Simulation summary

willemite-II trisilicon tetranitride, +2.25% [001]/[110] shear strain
functional: DFT (LDA)
calculated band gap: 3.77 eV
measured: unstrained Si3N4 (amorphous): band gap = 5.0 eV (approximate value)

Mo₄MnFeB₄ (space group P4/m), biaxially strained by +3% in the (001) plane
functional: DFT-PBEsol
density of states within about 0.2 eV of the Fermi level: 0.508 states/eV per atom
spin polarisation near the Fermi level: -17.44 %
largest spin moment on one atom: 1.990 μB
energy relative to the unstrained cell: 28.12 meV/atom
mean in-plane stress, positive in tension: 14.20 GPa